First-principles data

formula; symmetry; functional; result
Fe3(P2O7)2; P1, No. 1; r2SCAN+U; "effective DOS Nv (T = 300 K) 1.8e+21 cm^-3; separation of the two highest valence bands in the VBM spin channel 1.69 eV; absolute VBM↑–VBM↓ separation 1.43 eV"
Ba7Fe7F34; C2/m; r2SCAN+U; "ratio of bulk modulus to shear modulus 2.28; longitudinal wave velocity 4.47 km/s; sound velocity vT (shear mode) 2.35 km/s; mean sound velocity vm 2.63 km/s; ΘD 316 K; minimum lattice thermal conductivity 0.83 W/(m K)"